a-SiO<sub>2</sub> (4.1 OH/nm²), tetrakis(dimethylamido)zirconium adsorbed on a full inhibitor layer of acetic acid (bound by AcOH + OH* → C2H3O2* + H2O; 3.4 per nm²), less one molecule per cell,, 1.45 nm² cell by optB88-vdW//r2SCAN+rVV10 (remark: not checked against measurements; one patch of a glass that a learned potential made; the slab has a lower form) → energy change on adsorption of the intact molecule (negative if bound) -1.20 eV